| crystal | space group | theory | √⟨v_F²⟩ [10⁵ m/s] | a-axis plasma frequency [eV] | b-axis plasma energy ħω_p [eV] | unscreened plasma frequency along c [eV] |
|---|---|---|---|---|---|---|
| tetrataenite (FeNi) | - | DFT-r2SCAN | 6.20 | 7.52 | 7.52 | 7.18 |
| Sc$_3$Ni$_6$Ge$_2$ | Im$\bar{3}$m, No. 229 | DFT-r2SCAN | 1.76 | 1.68 | 1.68 | 1.68 |
| Rh7Zn | Fm-3m | DFT-r2SCAN | 5.61 | 7.35 | 7.35 | 7.35 |
| GdPd$_2$Al$_3$ | P6/mmm, No. 191 | DFT-r2SCAN | 6.35 | 4.76 | 4.76 | 5.05 |
| LiHf2Al3 | R-3m | DFT-r2SCAN | 4.08 | 3.09 | 3.09 | 2.57 |
| NbFeAl | Amm2, No. 38 | DFT-r2SCAN | 2.02 | 1.94 | 1.98 | 2.18 |
| Fe$_3$Al$_{13}$ | R3c, No. 161 | DFT-r2SCAN | 2.17 | 1.67 | 1.67 | 2.40 |
| WIr2 | Pnma | DFT-r2SCAN | 4.32 | 3.27 | 2.60 | 2.64 |